First-principles data

- GaAlN$_2$ (Cm): r2SCANh theoretical smallest valence-to-conduction band gap at the same k-point 4.186 eV
- K$_3$Ta$_2$NbO$_9$ (P$\bar{3}$m1): evGW0@PBEsol theoretical smallest valence-to-conduction band gap at the same k-point 3.682 eV